Computed values

- CoNi₃Al₄ [Im3̄m]: revTPSS D(E) averaged from about 0.4 eV below to about 0.4 eV above EF 0.456 states/eV per atom, spin polarization around the Fermi energy -12.91 %
- CsO (caesium peroxide) [P6₃/mmc]: GLLB-SC electron band mass 1.59 mₑ